{"compound": "uncovered monoclinic HfO₂ (1̄11)", "system": "ligand transfer O* + BBr3 → O-BBr2* + Br*, which hands Br to a top Hf atom (originally bonded to 6 O), A = 1.31 nm² per surface cell", "method": "r2SCAN+rVV10", "zero-point energy change upon adsorption prior to reaction [eV]": 0.04, "ZPVE correction to ΔE_rxn (product relative to separated reactants) [eV]": 0.05}
{"compound": "otherwise H-covered Si(001)-2×1 with rebonded SB steps", "system": "reaction SiH3CH3(g) → SiH2CH3* + H* (dissociative adsorption) at two neighbouring rebonded atoms at a step's foot (bare Si and bare Si), 4.73 nm² cell", "method": "r2SCAN+rVV10", "ZPE shift of the initial-state adsorption energy (before reaction) [eV]": 0.01, "ZPE(product) − ZPE(separated reactants) [eV]": 0.04}
{"compound": "(0001)-oriented 4H-SiC whose topmost Si atoms each carry one OH", "system": "etch step (*C)3Si(OH) + HBr(g) → (*C)3SiBr + H2O(g) (HBr replacing OH), 0.98 nm² slab model", "method": "r2SCAN+rVV10", "remark": "on the hexagonally stacked one of this polytype's two terraces", "zero-point energy term in the adsorption energy of the pre-reaction complex [eV]": 0.05, "ZPE contribution to the overall reaction energy (reactants and products both separated) [eV]": 0.03}
{"compound": "Ge(100)-(2×1):Br with one Br per dimer atom", "system": "etch step (*Ge)2GeBr2 + HBr(g) → (*Ge)GeBr3 + *GeH (HBr breaking the Ge-Ge back bond; once the site has reacted with 1 Br2), 1.28 nm² slab model", "method": "r2SCAN+rVV10", "remark": "includes the strain of a crowded layer; one ligand starts as a bridge to another atom", "zero-point energy term in the adsorption energy of the pre-reaction complex [eV]": 0.02}
{"compound": "hydroxylated α-cristobalite SiO₂(101) (4.9 OH/nm², single silanols)", "system": "etch step (*O)3Sn(OH) + HCl(g) → (*O)3SnCl + H2O(g) (HCl replacing OH; Sn in place of the reacting Si atom), 1.63 nm² slab model", "method": "r2SCAN+rVV10", "zero-point energy term in the adsorption energy of the pre-reaction complex [eV]": 0.06, "ZPE contribution to the overall reaction energy (reactants and products both separated) [eV]": 0.05}
{"compound": "clean MgO(100) slab", "system": "ligand transfer O* + Hacac → O-H* + acac*, which hands acac to a top Mg atom (originally bonded to 5 O), A = 1.41 nm² per surface cell", "method": "r2SCAN+rVV10", "zero-point energy change upon adsorption prior to reaction [eV]": 0, "ZPVE correction to ΔE_rxn (product relative to separated reactants) [eV]": -0.01}
{"compound": "(100)-(2×1) Si₀.₅Ge₀.₅ with one F on each dimer atom", "system": "etch step F2(g) → F (on a further Ge) + F (on a further Si), with the surface's Si-Ge and Ge-F parted (the first reaction of F2 near the Si-Si back bond of (*Si)SiF3; once the site has reacted with 2 F2), one Si at the site coordinated before the step to Si at 2.34, 2.36 and 2.38 Å and Ge at 2.40 Å, 1.22 nm² simulation cell", "method": "r2SCAN+rVV10", "remark": "one random arrangement of the alloy", "zero-point energy change upon adsorption prior to reaction [eV]": 0.03, "ZPVE correction to ΔE_rxn (product relative to separated reactants) [eV]": 0.05}
{"compound": "β-phase Si₃N₄(0001) with surface group densities of 6.0 nm⁻² (NH₂) and 6.0 nm⁻² (NH)", "system": "reaction Hf-N-H* + AlCl3 → Hf-N-AlCl2* + HCl (next cycle's ligand exchange; following N-H* + HfCl4 → N-HfCl3* + HCl and then N-HfCl3* + NH3 → N-HfCl2(NH2)* + HCl and then N-HfCl2(NH2)* + NH3 → N-HfCl(NH2)2* + HCl and then N-HfCl(NH2)2* + NH3 → N-Hf(NH2)3* + HCl; the grafted Hf is bonded to one N and two NH2 of the surface), lateral cell area of 1.50 nm²", "method": "r2SCAN+rVV10", "ZPE shift of the initial-state adsorption energy (before reaction) [eV]": 0.03, "ΔE_ZPE of the overall reaction, from separated reactants to separated products [eV]": -0.08}
{"compound": "bare wz-ZnO(101̄0)", "system": "ligand transfer O* + MoF6 → O-MoF5* + F*, which hands F to a top Zn atom (originally bonded to 3 O), A = 1.34 nm² per surface cell", "method": "r2SCAN+rVV10", "zero-point energy change upon adsorption prior to reaction [eV]": 0.03, "ZPVE correction to ΔE_rxn (product relative to separated reactants) [eV]": 0.00}
{"compound": "H-covered AlN(0001)-2×2 with N adatoms", "system": "reaction AlCl3(g) + H* → AlCl2* + HCl(g) (exchange with a surface group; the molecule's Cl atom bonds to the surface group's H atom, and the rest of the molecule stays on the surface) at a surface N adatom, 1.00 nm² cell", "method": "r2SCAN+rVV10", "ZPE shift of the initial-state adsorption energy (before reaction) [eV]": 0.03, "ΔE_ZPE of the overall reaction, from separated reactants to separated products [eV]": -0.12}
{"compound": "Ru(0001) with O adatoms occupying one in four hcp hollows in a (2×2) array", "system": "reaction WF6 → WF5* + F* (dissociative adsorption), lateral cell area of 1.01 nm²", "method": "r2SCAN+rVV10", "ZPE shift of the initial-state adsorption energy (before reaction) [eV]": 0.03, "ZPE(product) − ZPE(separated reactants) [eV]": 0.00}
{"compound": "bare bixbyite In2O3(111)", "system": "reaction MoO2Cl2 → MoO2Cl* + Cl* (dissociative adsorption), 1.78 nm² cell", "method": "r2SCAN+rVV10", "ZPE shift of the initial-state adsorption energy (before reaction) [eV]": 0.03, "ZPE(product) − ZPE(separated reactants) [eV]": 0.02}
{"compound": "a-InGaZnO₄ (6.9 OH/nm²)", "system": "reaction O-H* + BCl3 → O-BCl2* + HCl (first ligand exchange), lateral cell size 1.16 nm²", "method": "r2SCAN+rVV10", "remark": "includes a rearrangement of the surface; one patch of a glass that a learned potential made; other bonds change too", "ZPE(adsorbed pre-reaction complex) − ZPE(separated reactants) [eV]": 0.02}